Simulation summary

a shorted metal-ferroelectric-metal structure of Pca2_1 HfO2(001) with Mo(110) as top and bottom electrodes (8 cation planes thick, bcc Mo strained to fit the film, abrupt single-domain model, polarization counted from cubic fluorite, with 1/2 O removed for each outermost cation at its top interface, polarized away from the top interface, at the interface that the polarization points toward) was studied in r2SCAN+rVV10 (remark: not checked against measurements), where its 2D density of O(film)···Mo(electrode) close contacts equals 8.9 per nm², its closest O(film)···Mo(electrode) contact equals 2.07 Å, its avg. contact length, film O to electrode Mo equals 2.14 Å, its 2D density of Hf(film)···Mo(electrode) close contacts equals 28.0 per nm², its closest Hf(film)···Mo(electrode) contact equals 2.81 Å and its avg. contact length, film Hf to electrode Mo equals 3.22 Å. Within r2SCAN+rVV10, a shorted metal-ferroelectric-metal structure of Pca2_1 Hf0.5Zr0.5O2(001) with Mo(110) as top and bottom electrodes (8 cation planes thick, ordered alloy, bcc Mo strained to fit the film, single domain, polarization counted from cubic fluorite, with Sn in place of all the outermost cations at its top interface, polarized toward the top interface, at the interface that the polarization points away from) (remark: not checked against measurements; an interface reacted) is found to have a 2D density of O(film)···Mo(electrode) close contacts of 18.9 per nm², a closest O(film)···Mo(electrode) contact of 2.07 Å, an avg. contact length, film O to electrode Mo of 2.19 Å, a 2D density of Zr(film)···Mo(electrode) close contacts of 13.9 per nm², a closest Zr(film)···Mo(electrode) contact of 2.94 Å and an avg. contact length, film Zr to electrode Mo of 3.41 Å.